compound; symmetry; case; method; remark; γ_surf [J/m²]
(101) tetragonal CaLaAg2O4 surface; P4/mmm, tetragonal; -; r2SCAN; perhaps lowered by a distortion; 0.50
(11-20) hexagonal Hf4Be4AlGe3 surface; P-6m2, hexagonal; -; PBEsol; -; 2.27
Cu2HgGeTeS3; Cm; (010) surface; r2SCAN+rVV10; -; 0.56
(116) tetragonal MgSi3P2 surface; I-4m2, tetragonal; -; r2SCAN; -; 1.00
(11-3) monoclinic K2HgZn2SiTe6 surface; C2/c, monoclinic; -; r2SCAN; perhaps lowered by a distortion; 0.26
(110) orthorhombic TaW3 surface; Immm, orthorhombic; -; r2SCAN; -; 3.77
(001) triclinic KNa11Al4F24 surface; P1, triclinic; -; r2SCAN; -; 0.58
Li8Al16Nb5V3N32; P1; (001) surface; r2SCAN; -; 1.83
La2MoO6; I-42m; (103) surface; r2SCAN; -; 0.56
(100) tetragonal Co8Sn surface; I4/mmm, tetragonal; -; r2SCAN; -; 2.00
(110) orthorhombic NdMgSb2 surface; Pbcm, orthorhombic; -; r2SCAN+rVV10; -; 0.84
PaRu3C; Pm-3m; (100) surface; r2SCAN+rVV10; -; 2.26
rhombohedral BiAlO3; R3c; (11-20) surface; r2SCAN; perhaps lowered by a distortion; 0.98
Mg6GaGe2; P-62m; (10-12) surface; r2SCAN; perhaps lowered by a distortion; 0.86
(001) tetragonal Hf4Si3AsTe4 surface; P-42m, tetragonal; -; r2SCAN; -; 0.06
(111) orthorhombic AlGe3Sb surface; Pnma, orthorhombic; -; r2SCAN+rVV10; may be polar; 1.04
(001) tetragonal BaBi3O4SeBr surface; P4/nmm, tetragonal; -; r2SCAN; -; 0.30
Li2InAl; Pmma; (201) surface; r2SCAN; -; 0.65
(0001) hexagonal Ni3Pt surface; P63/mmc, hexagonal; -; r2SCAN; -; 1.85
(11-2) monoclinic Rb6PdGe4Cl24 surface; C2/m, monoclinic; -; r2SCAN; -; 0.08
(110) cubic Zn4B6O13 surface; I-43m, cubic; -; PBEsol; -; 1.22
α-Y2Si2O7; P-1; (010) surface; r2SCAN; -; 0.97
(01-11) trigonal In2Te surface; P-3m1, trigonal; -; r2SCAN+rVV10; -; 0.38
Ag2AuGe2Si3P6; Cm; (130) surface; r2SCAN; perhaps lowered by a distortion; 1.00